{"compound": "gas-phase reaction AlMe2(dmae) → AlMe2 + dmae", "system": "dmae: 2-dimethylaminoethoxo", "method": "ωB97M-V//PBE0-D3(BJ) in PySCF", "remark": "not checked against measurements", "bond dissociation enthalpy (BDE) at 298 K [kJ mol⁻¹]": 581.2}
{"compound": "the gas-phase reaction Ga(thd) → Ga + thd", "system": "thd: 2,2,6,6-tetramethyl-3,5-heptanedionato", "method": "PBE0-D3(BJ)", "remark": "not checked against measurements", "bond dissociation enthalpy (BDE) at 298 K [kJ mol⁻¹]": 420.8, "molar reaction entropy Δ_rS_m at 298 K and 1 bar [J/(mol K)]": 159}
{"compound": "gas-phase reaction GaH3(C2H4) → GaH3 + C2H4", "method": "PBE0-D3(BJ)", "remark": "this method missed its lab check; a ligand is only loosely held", "bond dissociation enthalpy (BDE) at 298 K [kJ mol⁻¹]": 39.5, "molar reaction entropy Δ_rS_m at 298 K and 1 bar [J/(mol K)]": 117}
{"compound": "gas-phase reaction SiF3(NC4H8) → SiF3 + NC4H8", "system": "NC4H8: pyrrolidino", "method": "ωB97M(2)//PBE0-D3(BJ)", "remark": "not checked against measurements", "bond dissociation enthalpy (BDE) at 298 K [kJ mol⁻¹]": 439.5}
{"compound": "the gas-phase reaction TaCl4(OH) → TaCl3(OH) + Cl", "method": "ωB97M-V//PBE0-D3(BJ)", "bond dissociation enthalpy (BDE) at 298 K [kJ mol⁻¹]": 363.2, "ΔrG (298 K, 1 bar) [kJ mol⁻¹]": 319, "ΔrG (500 K, 1 bar) [kJ mol⁻¹]": 289, "ΔrG (700 K, 1 bar) [kJ mol⁻¹]": 260}
{"compound": "gas-phase reaction MoEt5 → MoEt4 + Et", "method": "ωB97M-V//PBE0-D3(BJ)", "bond dissociation enthalpy (BDE) at 298 K [kJ mol⁻¹]": 115.6, "ΔrG (298 K, 1 bar) [kJ mol⁻¹]": 48, "ΔrG (500 K, 1 bar) [kJ mol⁻¹]": 4, "ΔrG (700 K, 1 bar) [kJ mol⁻¹]": -38}
{"compound": "gas-phase reaction Ti(NMe2)3(OiPr) → Ti(NMe2)2(OiPr) + NMe2", "method": "r2SCAN-D4//PBE0-D3(BJ)", "remark": "not checked against measurements", "bond dissociation enthalpy (BDE) at 298 K [kJ mol⁻¹]": 318.4}
{"compound": "gas-phase reaction TeI2 → TeI + I", "method": "CCSD(T)//PBE0-D3(BJ)", "remark": "spin-orbit coupling is treated only roughly", "bond dissociation enthalpy (BDE) at 298 K [kJ mol⁻¹]": 145.5}
{"compound": "gas-phase reaction SiMe(NH2)3 → SiMe(NH2)2 + NH2", "method": "ωB97M(2)//PBE0-D3(BJ)", "remark": "not checked against measurements", "bond dissociation enthalpy (BDE) at 298 K [kJ mol⁻¹]": 473.9}
{"compound": "gas-phase reaction RuI2 → RuI + I", "method": "ωB97M-V//PBE0-D3(BJ)", "remark": "not checked against measurements; unsure, as CCSD(T) disagrees; spin-orbit coupling is treated only roughly", "bond dissociation enthalpy (BDE) at 298 K [kJ mol⁻¹]": 235.9, "ΔrG (298 K, 1 bar) [kJ mol⁻¹]": 199, "ΔrG (500 K, 1 bar) [kJ mol⁻¹]": 172, "ΔrG (700 K, 1 bar) [kJ mol⁻¹]": 146}
{"compound": "gas-phase reaction Cu(hfac)2(NHMe2) → Cu(hfac)2 + HNMe2", "system": "hfac: hexafluoroacetylacetonato", "method": "r2SCAN-D4//PBE0-D3(BJ)", "remark": "this method missed its lab check", "bond dissociation enthalpy (BDE) at 298 K [kJ mol⁻¹]": 80.4}
{"compound": "the gas-phase reaction HfCl(NMe2)3 → Hf(NMe2)3 + Cl", "method": "r2SCAN-D4//PBE0-D3(BJ)", "remark": "not checked against measurements", "bond dissociation enthalpy (BDE) at 298 K [kJ mol⁻¹]": 541.9}
{"compound": "gas-phase reaction SnF4(NMe3) → SnF4 + NMe3", "method": "r2SCAN-D4//PBE0-D3(BJ)", "remark": "not checked against measurements", "bond dissociation enthalpy (BDE) at 298 K [kJ mol⁻¹]": 143.9}
{"compound": "gas-phase reaction TeCl → Te + Cl", "method": "CCSD(T)//PBE0-D3(BJ)", "remark": "spin-orbit coupling is treated only roughly", "bond dissociation enthalpy (BDE) at 298 K [kJ mol⁻¹]": 249.5}
{"compound": "gas-phase reaction SiF4(AsH3) → SiF4 + AsH3", "method": "CCSD(T)//PBE0-D3(BJ)", "remark": "not checked against measurements; a ligand is only loosely held", "bond dissociation enthalpy (BDE) at 298 K [kJ mol⁻¹]": 1.6}
{"compound": "gas-phase reaction Si(GeH3)(NMe2)3 → Si(NMe2)3 + GeH3", "method": "ωB97M-V//PBE0-D3(BJ)", "bond dissociation enthalpy (BDE) at 298 K [kJ mol⁻¹]": 315.0, "ΔrG (298 K, 1 bar) [kJ mol⁻¹]": 262, "ΔrG (500 K, 1 bar) [kJ mol⁻¹]": 225, "ΔrG (700 K, 1 bar) [kJ mol⁻¹]": 189}
{"compound": "the gas-phase reaction BMe3(C2H4) → BMe3 + C2H4", "method": "ωB97M(2)//PBE0-D3(BJ)", "remark": "this method missed its lab check; a ligand is only loosely held", "bond dissociation enthalpy (BDE) at 298 K [kJ mol⁻¹]": 3.2}
{"compound": "gas-phase reaction InCl2(NMe2) → InCl2 + NMe2", "method": "PBE0-D3(BJ)", "remark": "not checked against measurements", "bond dissociation enthalpy (BDE) at 298 K [kJ mol⁻¹]": 215.0, "molar reaction entropy Δ_rS_m at 298 K and 1 bar [J/(mol K)]": 183}
{"compound": "gas-phase reaction Sn(NH2)2 → Sn(NH2) + NH2", "method": "PBE0-D3(BJ)", "remark": "not checked against measurements", "bond dissociation enthalpy (BDE) at 298 K [kJ mol⁻¹]": 307.7, "molar reaction entropy Δ_rS_m at 298 K and 1 bar [J/(mol K)]": 145}
{"compound": "gas-phase reaction Co(MeCp)2 → Co(MeCp) + MeCp", "method": "r2SCAN-D4//PBE0-D3(BJ)", "remark": "not checked against measurements; a ground state's spin is unsure", "bond dissociation enthalpy (BDE) at 298 K [kJ mol⁻¹]": 388.9}
{"compound": "gas-phase reaction Si(NMe2)(OiPr)3 → Si(OiPr)3 + NMe2", "method": "PBE0-D3(BJ)", "remark": "not checked against measurements", "bond dissociation enthalpy (BDE) at 298 K [kJ mol⁻¹]": 409.7, "molar reaction entropy Δ_rS_m at 298 K and 1 bar [J/(mol K)]": 208}
{"compound": "gas-phase reaction SbCl3(NMe3) → SbCl3 + NMe3", "method": "ωB97M(2)//PBE0-D3(BJ)", "remark": "not checked against measurements", "bond dissociation enthalpy (BDE) at 298 K [kJ mol⁻¹]": 60.8}
{"compound": "gas-phase reaction Mo(CO)5(py) → Mo(CO)4(py) + CO", "system": "py: pyridine", "method": "ωB97M-V//PBE0-D3(BJ)", "remark": "this method missed its lab check", "bond dissociation enthalpy (BDE) at 298 K [kJ mol⁻¹]": 143.7, "ΔrG (298 K, 1 bar) [kJ mol⁻¹]": 93, "ΔrG (500 K, 1 bar) [kJ mol⁻¹]": 57, "ΔrG (700 K, 1 bar) [kJ mol⁻¹]": 21}
{"compound": "gas-phase reaction Hf(OMe)3(OtBu) → Hf(OMe)3 + OtBu", "method": "ωB97M(2)//PBE0-D3(BJ)", "remark": "not checked against measurements", "bond dissociation enthalpy (BDE) at 298 K [kJ mol⁻¹]": 498.7}